Pt(PF3)4 adsorbate on the clean (111) surface of copper, intact molecule, surface coverage 1.14 nm^-2 by r2SCAN+rVV10 (remark: this method missed its lab check; at best metastable, as a reacted form is lower in r2SCAN+rVV10) => binding energy to the surface (negative if bound) -0.96 eV
Ru(CH3)Cp(CO)2 adsorbed on Ru(0001) by r2SCAN+rVV10//rev-vdW-DF2 (remark: the same calculation in rev-vdW-DF2 missed its lab check) => ΔE_ads (negative for stable adsorption) -3.33 eV, ΔE_form (ref. Ru(s), CH4(g), H2O(g), H2(g)) 8.47 eV
pyridine adsorbed on hydroxylated α-Al2O3(0001), with 15.3 bridging OH per nm², intact molecule, surface coverage 0.73 nm^-2 by r2SCAN+rVV10 (remark: not checked against measurements) => binding energy to the surface (negative if bound) -0.63 eV
AlCpCl2 adsorbed on Al-terminated RuAl(100) by rev-vdW-DF2 (remark: this method missed its lab check) => ΔE_ads (negative for stable adsorption) -2.45 eV, ΔE_form (ref. Al(s), CH4(g), HCl(g), H2(g)) 1.20 eV
CH3CHO adsorbed on the Ir (111) facet by optB88-vdW//rev-vdW-DF2 (remark: the same calculation in rev-vdW-DF2 missed its lab check) => ΔE_ads (negative for stable adsorption) -0.90 eV, formation energy (gas-phase references: CH4, H2O, H2) 1.59 eV
SiCl4 adsorbed on AlN(0001), with three F for every four top Al atoms, coverage 1.00 per nm², intact by HSE06-D3//r2SCAN+rVV10 (remark: not checked against measurements; the slab has an unscreened polarization field; at best metastable, as a reacted form is lower in r2SCAN+rVV10; a bond of the surface opens) => binding energy to the surface (negative if bound) -1.69 eV
Zr(NMe2)4 adsorbed on hydroxylated monoclinic ZrO2(-111), with 4.5 bridging OH per nm², intact molecule, surface coverage 0.75 nm^-2 by HSE06-D3//r2SCAN+rVV10 (remark: not checked against measurements; a bond of the surface opens) => binding energy to the surface (negative if bound) -3.25 eV
N2O on α-quartz SiO2(0001) with 9.7 geminal silanols per nm², intact molecule, surface coverage 0.70 nm^-2 by rev-vdW-DF2//r2SCAN+rVV10 (remark: the same calculation in r2SCAN+rVV10 missed its lab check) => binding energy to the surface (negative if bound) -0.17 eV